DFT results

- Ag diffusing along the Σ7 (321) grain boundary with symmetric tilt about [-111] in face-centred cubic Au: DFT-PBEsol (remark: the same calculation in r2SCAN missed its lab check) E<sub>segr</sub> vs the solute in its ground-state site in bulk Au (<0 = bound) 0.00 eV